At the hybrid DFT (HSE06) level, K6PuBr8 [R-3] shows a computed VBM–CBM gap of 1.51 eV.

According to r2SCAN+U+rVV10 shifted to the HSE06 gap, monoclinic Rb3Cd2FeCl9 [C2/m, No. 12] has a direct absorption edge (α = 1 μm⁻¹) of 4.15 eV, a computed absorption onset energy minus bandgap of 1.40 eV, a direct absorption edge (α = 10 μm⁻¹) of 4.63 eV, a coefficient of direct absorption for 589 nm light of 0.00 per μm and an ideal solar cell efficiency for a 0.5 μm thick absorber with direct absorption only of 0.1 %.

According to r2SCAN shifted to the HSE06 gap, K2(OH)Br [P21/m] has a refractive index in the long-wavelength limit of 1.56, an ε_inf of 2.44, an index of refraction at 589 nm of 1.58, a long-wavelength Δn of 0.010, a birefringence Δn at 589 nm of 0.009 and a constringence of 43.

According to DFT (r2SCAN), VCo2Ni8 [C2/m] has a bare plasma frequency ωpl of 3.10 eV, a Fermi velocity vF (rms) of 2.12 ×10⁵ m/s, a ρλ of 12.7 ×10⁻¹⁶ Ω m², a minimum plasma frequency of 2.61 eV, a ħω_p (max) of 3.43 eV and an electrical resistivity times electron mean free path (ρ·λ) for transport along the best axis of 9.98 ×10⁻¹⁶ Ω m².

According to r2SCAN+U, triclinic Mn3Fe2Nb(PO4)6 [P1, No. 1] has an E_form of -2.35 eV per atom.

At the r2SCAN+U level, tetragonal Sr5Mn5O13 [P4/m, No. 83] shows a ∂Eg/∂p of 5.5 meV/GPa, a computed dE_g/d ln V of -0.73 eV, a computed direct band gap deformation potential ∂Eg,dir/∂ln V of -0.90 eV, a d ln μ/d ln V of the magnetic moment μ of 0.28 and a bulk modulus of 132 GPa.

According to r2SCAN+rVV10, orthorhombic K2LiAgTe2 [Ibam, No. 72] has a computed lowest direct bandgap including spin-orbit interaction of 1.86 eV.

At the DFT (r2SCAN) level, monoclinic YPu5P6 [C2/m, No. 12] shows a bulk resistivity times mean free path along the axis where the product is largest of 84.8 ×10⁻¹⁶ Ω m² and a spin polarisation of the current of -62 %.

According to DFT (r2SCAN), Mg2(O2)F5 [Cmmm] has a me* (DOS) of 11 mₑ, an effective conduction band density of states (300 K) of 9.6e+20 per cm³, an absolute energy difference between the majority- and minority-spin conduction band edges of 0.71 eV, a hole effective mass of 12 mₑ, a density-of-states mass md* for holes of 14 mₑ and a valence band effective density of states Nv at room temperature of 1.3e+21 per cm³.

At the DFT (r2SCAN) level, monoclinic La3Ga4Si2 [C2/m, No. 12] shows an unscreened free-carrier plasma energy ħω_p of 3.35 eV, a minimum Drude plasma frequency over polarization directions of 2.71 eV, a first (lowest) plasmon energy of 13.71 eV, a negative of the ratio of the real to the imaginary part of the permittivity at 633 nm of 0.13, a solar energy absorption of an opaque layer of 48 % and a luminous transmittance of a 10 nm thick film of 31 %.

At the DFT (r2SCAN) level, orthorhombic SmBS3 [Pna21, No. 33] shows a B-site Vzz of 2.56 ×10²¹ V/m², a ηQ(B) of 0.09, a B quadrupolar coupling magnitude of 2.51 MHz and a highest pure quadrupole resonance frequency of boron of 1.26 MHz.

According to DFT (r2SCAN), monoclinic BiCuMgS3 [P21/m, No. 11] has a crystal density of 5.43 g/cm^3.

According to r2SCAN+U, RbU2O6 [Imma] has a mean Rb Bader volume of 33.1 Å3, a mean U Bader volume of 14.9 Å3 and a mean O Bader volume of 17.9 Å3.

At the DFT (r2SCAN) level, rhombohedral Sc4Co2CuGa [R-3m, No. 166] shows an E_form of -0.38 eV per atom.

According to DFT (r2SCAN), MgPd5Al6 [Cmmm] has an interband contribution to ε2 at 0.5 eV of 84, an interband contribution to ε2 at 0.75 eV of 32, an interband contribution to ε2 at 1 eV of 13, an interband contribution to ε2 at 1.25 eV of 7.5, an interband contribution to ε2 at 1.5 eV of 6.3 and an interband contribution to ε2 at 2 eV of 12.

At the r2SCAN+U+rVV10 level, K3Ag2MnBr9 [P-3m1] shows an Ag-4d N(EF) per eV per Ag atom of 0.51, a Mn-3d N(EF) per eV per Mn atom of 0.13 and a Br-4p N(EF) per eV per Br atom of 0.29.

According to r2SCAN shifted to the HSE06 gap, trigonal Y6CdSi2S14 [P3, No. 143] has a refractive index in the long-wavelength limit of 2.53, an ε_inf of 6.39, an index of refraction at 589 nm of 2.66, a long-wavelength Δn of 0.010, a birefringence Δn at 589 nm of 0.008 and a constringence of 15.

According to DFT (r2SCAN), Sc2Ga3Si2 [C2/m] has a nearest-neighbour spacing d(Si–Si) of 2.30 Å, a shortest Ga–Si bond length of 2.52 Å and a shortest Sc–Si bond length of 2.75 Å.

At the DFT (r2SCAN) level, tetragonal Ba2MgIn3Al4 [P-4m2, No. 115] shows a n(Al 3p) per atom summed over filled states of 2.4 and a band center ε_3p − EF of occupied Al states of -2.59 eV.

According to r2SCAN+rVV10, C9H9BrO [P21/c] has a Br quadrupolar coupling magnitude of 514 MHz and a highest pure quadrupole resonance frequency of bromine of 257 MHz.

At the DFT (r2SCAN) level, tetragonal Sr2Ir4ZnSb3 [P-4m2, No. 115] shows a volume-normalised absorption cross-section of a small spherical particle in water over 400–700 nm of 21 μm²/μm³ and a volume-normalised absorption cross-section of a small spherical particle in water over 700–1350 nm of 5.5 μm²/μm³.

According to r2SCAN+rVV10 shifted to the HSE06 gap, W3Se2S4 [P-6m2] has a computed absorption onset energy minus bandgap of 0.68 eV, a direct absorption edge (α = 10 μm⁻¹) of 2.35 eV, a coefficient of direct absorption for 589 nm light of 4.3 per μm and an ideal solar cell efficiency for a 0.5 μm thick absorber with direct absorption only of 14.3 %.

According to DFT (r2SCAN), SrPd2Ag [R-3m] has a mean Sr Bader volume of 18.5 Å3, a mean Pd Bader volume of 21.4 Å3 and a mean Ag Bader volume of 19.7 Å3.

At the DFT (r2SCAN) level, tetragonal HfTa2N [P4/nmm, No. 129] shows a volume-normalised absorption cross-section of a small spherical particle in water over 400–700 nm of 20 μm²/μm³ and a volume-normalised absorption cross-section of a small spherical particle in water over 700–1350 nm of 4.2 μm²/μm³.

According to DFT (r2SCAN), tetragonal MgIr4Ge6 [I-42m, No. 121] has a mean Mg Bader volume of 6.6 Å3, a mean Ir Bader volume of 21.6 Å3 and a mean Ge Bader volume of 16.3 Å3.

According to r2SCAN+U+rVV10, monoclinic TlCr2Cl6 [P21/m, No. 11] has a μ0M of 0.34 T and an electron spin polarisation at εF of 100 %.

According to DFT (r2SCAN), monoclinic SrMg3GeN4 [Cm, No. 8] has a hole effective mass along the b axis of 0.52 mₑ and a mh* (4° from a) of 5.3 mₑ.

According to r2SCAN+rVV10, tetragonal Eu4Sb2O [I4/mmm, No. 139] has a 11 component of the elastic stiffness tensor in Voigt notation of 109 GPa, a 12 component of the elastic stiffness tensor in Voigt notation of 23.8 GPa, a 13 component of the elastic stiffness tensor in Voigt notation of 25.8 GPa, a 33 component of the elastic stiffness tensor in Voigt notation of 93.9 GPa, a 44 component of the elastic stiffness tensor in Voigt notation of 24.5 GPa and a 66 component of the elastic stiffness tensor in Voigt notation of 38.0 GPa.

According to DFT (r2SCAN), Ba2NdAlO5 [P21] has a bulk elastic modulus of 67 GPa.

At the DFT (r2SCAN) level, tetragonal YCm4N5 [I4/m, No. 87] shows a site-resolved magnetic moment (Y) of 0.06 μ_B and a local magnetic moment on Cm of 6.49 μ_B.

At the r2SCAN+rVV10 level, orthorhombic GeTe (germanium(II) telluride) [Pnma, No. 62] shows a Te 5p-band center vs. VBM (occupied states) of -3.03 eV.

At the r2SCAN+rVV10 level, tetragonal Rb2Sc2Sb2S [I4/mmm, No. 139] shows a bulk resistivity times mean free path along the axis where the product is largest of 110 ×10⁻¹⁶ Ω m².